First-principles data

hexagonal hafnium cobalt gallium hydride Hf3Co3Ga3H2 (P-62m); r²SCAN; largest atomic moment 0.92 μB; magnetisation 0.06 T; size of the spin polarisation at Fermi level 21 %; lead of parallel spins over the best other order 6 meV per magnetic atom
rhombohedral Cs2PdI3Cl3 (R3m); HSEsol; theoretical band gap 1.3 eV
monoclinic lithium nickel manganese oxide Li2NiMnO4 (P2); r²SCAN+U; magnetic moment 0.4 μB/atom
triclinic cesium potassium cobalt oxide CsKCo2O4 (P1); r²SCAN; largest atomic moment 2.57 μB; magnetisation 0.00 T
Li2CuO2(O2) (P2/m); GGA-PBE; largest atomic moment 0.28 μB; magnetisation 0.00 T; size of the spin polarisation at Fermi level 65 %; lead of parallel spins over the best other order -19 meV per magnetic atom
tetragonal molybdenum chromium silicide MoCr2Si6 (I4/mmm), spin-unpolarized; GGA-PBE; bulk modulus 198 GPa
orthorhombic niobium rhodium phosphide NbRhP (Pnma); GGA-PBE; formation energy -0.9 eV/atom
orthorhombic rubidium barium tantalum sulfide RbBaTaS4 (Pnma); HSEsol; theoretical band gap 3.3 eV
rhombohedral KBF4 (R3m); HSE; theoretical band gap 10.3 eV
MnOCl (Pmmn); r²SCAN+rVV10 (remark: the magnetic order is undecided); largest atomic moment 3.36 μB; magnetisation 0.97 T; size of the spin polarisation at Fermi level 100 %; lead of parallel spins over the best other order 4 meV per magnetic atom
LiNi2RhO4 (Cmmm); r²SCAN+U; volume 9 Å³/atom
trigonal intermetallic Ni5Ga4 (P-31m); r²SCAN; theoretical band gap 0.0 eV
tetragonal TlMgPS4 (I-4); r²SCAN+rVV10; formation energy -0.7 eV/atom
orthorhombic vanadium iron boride VFeB (Cmcm); r²SCAN; volume 10 Å³/atom
tetragonal intermetallic Mn2FePd6Cu (I-4m2); r²SCAN; density 10.07 g/cm³; energy above competing phases 59 meV/atom; cohesive energy 4.24 eV/atom; states at Fermi level 0.36 per eV per atom
rhombohedral nickel rhenium oxide Ni3ReO6 (R3); r²SCAN+rVV10; formation energy -1.4 eV/atom
CaAuAl3 (I4mm); r²SCAN; formation energy -0.5 eV/atom
cubic intermetallic Mn2RuPt (Fm-3m); GGA-PBE; magnetic moment 0.0 μB/atom
monoclinic silver gallium iodide AgGaI4 (P2_1/c); HSE; theoretical band gap 3.0 eV
NdAuSn (F-43m); GGA-PBE (remark: 4f levels left out); theoretical least direct gap 0.59 eV
trigonal potassium lanthanum iron oxide KLaFe4O8 (P-31m); r²SCAN+U; density 4.29 g/cm³; energy above competing phases 24 meV/atom
EuRe2B6 (Cmmm); GGA-PBE; magnetic moment 0.0 μB/atom
tetragonal barium magnesium telluride BaMgTe2 (I4/mcm); GGA-PBE; magnetic moment 0.0 μB/atom
BaS2O7 (P-1), gap: HSE06, wavelength: 589, thickness: 500; r²SCAN with independent particles and HSE06's gap, where absorption reaches 1 per μm (remark: by direct transitions alone, 0.92 eV above the indirect gap); photon energy at which absorption reaches 1 per μm 8.32 eV